Computed values

HSE06 with spin-orbit coupling predicts that CaZrSb (space group P4/nmm) has a SOC-induced band gap narrowing (HSE06) of 0.00 eV. HSE06 with spin-orbit coupling predicts that BaSn2 (space group P-3m1) has a SOC-induced band gap narrowing (HSE06) of 0.00 eV. HSE06 with spin-orbit coupling gives Ba3Ag4As4 (space group Immm) a SOC-induced band gap narrowing (HSE06) of 0.00 eV. HSE06 with spin-orbit coupling predicts that SrSb2 (space group P21/m) has a SOC-induced band gap narrowing (HSE06) of 0.00 eV and a HSE06 gap w/o SOC of 0.00 eV. HSE06 with spin-orbit coupling predicts that YMgIn (space group P-62m) has a SOC-induced band gap narrowing (HSE06) of 0.00 eV. HSE06 with spin-orbit coupling predicts that BiInTe (space group P3m1) has a SOC-induced band gap narrowing (HSE06) of 0.00 eV. HSE06 with spin-orbit coupling predicts that LaTe3 (space group Cmcm) has a SOC-induced band gap narrowing (HSE06) of 0.00 eV and a HSE06 gap w/o SOC of 0.00 eV.